Computed values

compound; space group; method; remark; net magnetic moment [μB/atom]
Ga2Se5; C2; HSE06; -; 0.00
TiWO5; #2; r2SCANh; -; 0.00
Cd3ZnSn4As8; #81; rev-vdW-DF2; -; 0.00
K3Ca2Mo2O8(AsO4); #15; r²SCAN; -; 0.00
K2LiVO4; #12; r²SCAN; -; 0.00
Ga4Hf3Sn2O16; C2/m; r²SCAN; -; 0.00
Sc4ZrC2N3; #166; r²SCAN; -; 0.00
BeZn8As6; Pmma; r²SCAN; -; 0.00
Fe5Ni4Al; #83; r²SCAN; -; 1.70
NaV2Co2Sb3; #156; r²SCAN; -; 0.00
LaLuTi2O7; #4; r2SCAN+U; -; 0.00
V6RhGa; Pm-3; r²SCAN; -; 0.00
Nd3Sc2Ge3; #193; PBEsol; 4f moments left out; 0.00
beta-MoB; Cmcm; PBEsol; -; 0.00
W2N3; P-62m; r²SCAN; -; 0.00
Mg3VO4; I4/mmm; r2SCAN+U; -; 0.00
Ta3N4; #139; r2SCAN+rVV10; -; 0.00
KPb2F5; P21/c; r²SCAN; -; 0.00
PtVO4; Pmc21; r2SCAN+U; the magnetic order is undecided; 0.00
Bi2Zn3O6; #217; HSE06; -; 0.00
Na3LuAt6; #12; r²SCAN; -; 0.00
LuNiSi; #62; r²SCAN; -; 0.00
Ta2OsAl3; #194; PBEsol; -; 0.00
V4WO9; #2; r2SCAN+U; -; 0.14